- wurtzite-structure AlN with 8.33% of its cation sites occupied by B, (0001) film at +2% biaxial strain, one quasi-random Al44B4N48 cell: r2SCAN (remark: not checked against measurements) cell parameter a 3.126 Å, c-axis length 4.855 Å
- rutile TiO2 with 4 interstitial H and 1 Ti vacancy in 16 formula units, lowest arrangement found, stress-free, space group C2/m, the ideal rutile cell's axes a ≤ b: r2SCAN+rVV10 (remark: not checked against measurements) lattice parameter along the a axis 4.614 Å, b lattice parameter 4.614 Å, cell length c 2.943 Å, V_cell/Z 31.33 Å³, maximum lattice angle deviation from 90° 0.5 degrees
- zinc blende AlN with Zr on 18.8% of the cation sites and compensating vacancies on 6.25% of the cation sites, stress-free, one quasi-random Al36Zr9N48 cell: PBEsol (remark: not checked against measurements) cell parameter a 4.477 Å
- zincblende ZnO with 4.17% Sc and 2.08% charge-compensating vacancies on the cation sublattice, stress-free, one quasi-random Zn45Sc2O48 cell: r2SCAN+rVV10 cell parameter a 4.551 Å
- layered hexagonal (held flat) AlN with Y on 25% of the cation sites, with the dopants filling whole columns along c, stress-free, Al36Y12N48 cell: LDA (remark: not checked against measurements) cell parameter a 3.416 Å, c-axis length 4.486 Å
- AlN:In (33.3 cat%), layered hexagonal structure with the layers fixed flat, clamped to the wurtzite phase's (0001) plane at -1% biaxial strain, one quasi-random Al32In16N48 cell: LDA (remark: not checked against measurements) cell parameter a 3.187 Å, c-axis length 4.998 Å
- AlN (wurtzite, compensated vacancies, cation sites 2.08% vacant, N sites 2.08% vacant), stress-free, Al47N47 cell: LDA cell parameter a 3.100 Å, c-axis length 4.948 Å
- polar orthorhombic (Pca21) HfO2 with Sr on 6.25% of the cation sites and compensating vacancies on 3.12% of the O sites, (111) film at 0% biaxial strain, one quasi-random Hf30Sr2O62 cell: r2SCAN+rVV10 (remark: not checked against measurements) cell parameter a 5.257 Å, unit-cell parameter b 5.022 Å, c-axis length 5.095 Å